DFT results

* NiZrN2 [I41/amd]: r2SCAN meta-GGA density 6.85 g/cm³, cohesive energy 5.93 eV/atom
* monoclinic VTa₂O₇ [C2/c, no. 15]: r²SCAN+U+rVV10 density 7.84 g/cm³, energy above competing phases 33 meV/atom
* CaScCF [I41/a]: r2SCAN meta-GGA density 3.21 g/cm³, energy above competing phases 124 meV/atom, cohesive energy 5.43 eV/atom
* trigonal P₂S₅ [P31m, no. 157]: r²SCAN+rVV10 density 2.01 g/cm³, energy above competing phases 62 meV/atom, cohesive energy 3.36 eV/atom; vs experiment: P2S5 (P-1): density = 2.03 g/cm³ (given as relative density)